Calculated properties

Formula & Symmetry & Method & Remark & Heat of formation [eV per atom] \\
\hline
orthorhombic Mo1 Nb4 Re1 & Cmmm & PBEsol & - & -0.19 \\
orthorhombic Ag1 Fe1 Pd3 & Cmcm & MACE-MPA-0 (machine-learned potential) & - & -0.01 \\
monoclinic As1 Bi1 In4 P1 Sb1 & Pm & r2SCAN & - & -0.21 \\
trigonal Co1 Cu2 Ni3 & P-3m1 & r2SCAN & - & 0.05 \\
GePb8C & R3m & MS2 & doubtful: it includes the strain energy of another functional's geometry & 0.69 \\
monoclinic B2 Co1 O6 Sr2 & C2/m & PBEsol & - & -2.45 \\
orthorhombic Cu1 Fe3 & Cmcm & PET-OMat-S (machine-learned potential) & - & 0.14 \\
tetragonal Mo4 Ta1 W4 & I4/mmm & r2SCAN+rVV10 & - & -0.07 \\
trigonal As1 Ga4 N2 P1 & P3m1 & revTPSS & doubtful: it includes the strain energy of another functional's geometry & -0.11 \\
monoclinic Co1 Mn1 Ni2 Pt2 & P2/m & PET-OMat-S (machine-learned potential) & - & -0.12 \\
tetragonal Al1 Cu1 Ti4 & P4/mmm & r2SCAN & - & -0.20 \\
trigonal Al3 Rh2 Ru1 & P-3m1 & r2SCAN+rVV10 & - & -1.06 \\
tetragonal Ge1 S8 Si3 & I-42m & LDA & doubtful: it includes the strain energy of another functional's geometry & -0.62 \\
trigonal C1 Cr1 V1 & P-31m & PBEsol & - & -0.36 \\
tetragonal Co1 Cu2 In2 Pt1 Zr2 & P-4m2 & PBEsol & - & -0.42 \\
tetragonal La2 O2 Ta2 Ti1 Zn1 & P-4m2 & GAM & - & -0.23 \\
orthorhombic Ca3 Pb1 S4 & Cmmm & HSE06 & - & -1.85 \\
trigonal Cd3 S1 Sn1 Te3 & P3m1 & PET-OMat-S (machine-learned potential) & - & -0.41 \\
trigonal Ag7 Sn2 & P-3m1 & PET-OMat-S (machine-learned potential) & - & 0.00 \\
orthorhombic Ca3 Co1 Mn2 P6 Ru3 & F222 & TM & doubtful: it includes the strain energy of another functional's geometry & -0.84 \\
monoclinic Ag2 Bi2 Li1 Rb3 & Pm & PET-OMat-S (machine-learned potential) & - & -0.25 \\
CsLaOTe & R3m & PBEsol & - & -1.88 \\
orthorhombic Ce5 Ir1 La1 Se2 & Amm2 & HSE06 & doubtful: it includes the strain energy of another functional's geometry & -1.00 \\
tetragonal As4 Ga3 In2 Sb1 & I-4m2 & r2SCAN & - & -0.34 \\